Calculated properties

amorphous Si0.6La0.4O1.8 on GaN by r2SCAN with hybrid band edges (remark: a learned potential made the glass) → valence band lineup (GaN measured from Si0.6La0.4O1.8) 1.07 eV
Al0.8Ti0.2O1.6/GaN by r2SCAN with hybrid band edges (remark: a learned potential made the glass) → valence band lineup (GaN measured from Al0.8Ti0.2O1.6) 1.33 eV
interface between Lu and HfO2 by r2SCAN with HSE06 band edges (remark: a learned potential made the glass; doubtful) → p-SBH 4.51 eV
interface between Mo3Ag and HfO2 by r2SCAN with HSE06 band edges (remark: a learned potential made the glass; doubtful) → p-SBH 4.00 eV